First-principles data

HfSe$_{5}$ [Cmcm] was studied in r2SCAN+D4, where its D$_{calc}$ equals 6.02 g/cc, its energy relative to competing phases equals 27 meV/atom and its DOS at the Fermi level equals 0.00 per eV per atom.
The (100) surface of Cs2HgGeTe4 [I-42m] was studied in r2SCAN+rVV10, where its semilocal ionisation potential IP = E$_{vac}$ − E$_{V}$ equals 5.12 eV and its electron affinity (semilocal DFT) equals 4.53 eV.
Within DFT (r2SCAN), interstitial C in Ti3Pd4 [I4/mmm] is found to have a binding energy E$_{b}$ of one inserted C atom of 0.43 eV, a relaxation volume of one C interstitial of 8.0 Å3 and a change in total magnetization of the cell upon insertion of one C atom of 0.00 Bohr magnetons.
TaCd7Sn8Sb8As8 [P1] was studied in r2SCAN+rVV10, where its largest site-resolved magnetic moment equals 0.61 Bohr magnetons, its μ_0M_s equals 0.00 T, its magnitude of the spin polarisation of the Fermi-level density of states equals 0.00 % and its energy by which FM order is favored over the best competing order equals -5 meV per magnetic atom.
CdWN$_{2}$ [P6$_{3}$mc] was studied in r2SCAN+rVV10 (remark: metallic, and in good metals electrons carry most of the heat), where its Debye average elastic wave velocity (v$_{m}$) equals 3.13 km/s, its maximum sound velocity over all directions equals 6.29 km/s, its speed of the slowest acoustic mode in its slowest direction equals 1.95 km/s, its acoustic impedance Z (polycrystal) equals 62.1 MRayl and its κ$_{min}$ (Cahill, 300 K) equals 1.05 W/mK.
Pb$_{31}$SnSe$_{32}$ [Pm$\bar{3}$m] was studied in r2SCAN+rVV10, where its total magnetic moment per atom equals 0.00 Bohr magnetons per atom.
Ta$_{2}$Cr$_{2}$C$_{3}$(31$\bar{1}$) surface [C2/m] was studied in DFT (r2SCAN), where its γ$_{surf}$ equals 1.95 J m-2.
Within r2SCAN+rVV10, Sc$_{8}$Te(100) surface [I4/mmm] is found to have a γ$_{surf}$ of 1.18 J m-2.
The (01-15) surface of Sr3La4O9 [R3] was studied in DFT (r2SCAN), where its γ$_{surf}$ equals 0.84 J m-2.
Within DFT (r2SCAN), Y$_{3}$MgIn [Cmcm] is found to have a D$_{calc}$ of 4.77 g/cc, an energy relative to competing phases of 11 meV/atom, an atomisation energy per atom of 3.63 eV/atom and a DOS at the Fermi level of 0.60 per eV per atom.
Within DFT (r2SCAN), a neutral sulfur vacancy defect (v$_{\mathrm{S}}$) in arsenopyrite-type RuAsS (S-rich) is found to have an E$_{form}$ of 4.27 eV.
Within DFT (r2SCAN), Ca$_{23}$CuHf$_{4}$O$_{32}$(010) surface [Cm] (remark: perhaps lowered by a distortion) is found to have a γ$_{surf}$ of 1.53 J m-2.